First-principles data

Calculations on NiPdFe2Sb12 (space group P-1) with PBE yield a lattice parameter along the a axis of 7.964 angstrom, a b-axis lattice constant of 7.998 angstrom and a lattice parameter c of 8.001 angstrom.
Calculations on a sheet of InGaS2 (space group R3m) (2 layers) with LDA yield an energy of cleavage of 0.2 J m-2.
Calculations on NiFe2Mn (space group P4mm) with SevenNet-l3i5 (machine-learned potential) yield a V/N of 11 A^3/atom.
Calculations on the (100) surface of KLiZnS2 (space group I-4m2) (5.9 Å film) with PBEsol yield an IP of 4.5 eV.
Calculations on AlGaScY2N5 (space group Cm) with LAK (remark: doubtful: it includes the strain energy of another functional's geometry) yield a ΔH_f of -1.3 eV/atom.
Calculations on the Pd_Ru defect in Al4NiCoRu2 (space group R-3m) (substituted fraction x = 1/8) with PBE yield a DOS near E_F (about ±0.4 eV) of 0.288 states/eV per atom.
With revPBE, we obtain for a (11-20)-oriented tungsten phosphide surface (space group P-6m2) (t_film = 9.6 Å) a work function φ of 4.5 eV.
Calculations on the Al_P× defect (next to 3 Al and 1 In) in ordered In0.5Al0.5P0.5As0.5 (space group P3m1) (36-atom supercell) with rVV10 (remark: doubtful: the moment doesn't fit the electron count, so bands are partly filled on this k-mesh) yield a calculated largest energy gap near the Fermi level of 0.421 eV and a calculated energy gap between occupied and unoccupied states of 0.000 eV.
With AM05, we obtain for the C_i× defect in TaTiCN (space group R3m) (28-atom simulation cell, with respect to the elemental phases) (remark: doubtful: it includes the strain energy of another functional's geometry) a formation enthalpy of 4.8 eV.
Calculations on Mg3Zn4CdS8 (space group Pm) with HSE06 (remark: doubtful: it includes the strain energy of another functional's geometry) yield an enthalpy of mixing ΔH_mix from the Pm end members Mg3Zn5S8 and Mg3Cd5S8 of 5.030 meV atom⁻¹.
Calculations on the P_C defect in niobium subcarbide (space group P-3m1) (biaxial ε_∥ = -1% on (0001), doping level 1/9) with r²SCAN yield a substitution energy of 1.7 eV.
Calculations on a sheet of VSnSe4 (space group P2/m) (2 layers) with PBE+D3(BJ) yield a DOS near E_F (about ±0.2 eV) of 0.485 states/eV per atom, a spin polarisation near the Fermi level of 56.51 % and a maximum local spin moment of 0.959 μB.